Simulation summary

formula  theory  remark  excess energy of Pt on a substitutional site over the most favorable Pt configuration there [eV]  ΔE(Pt_Ru–V_Ru) vs. the lowest-energy Pt configuration there [eV]
migration of Pt atoms through the bulk ruthenium lattice  RPBE  the same calculation in r2SCAN missed its lab check  0.00  2.45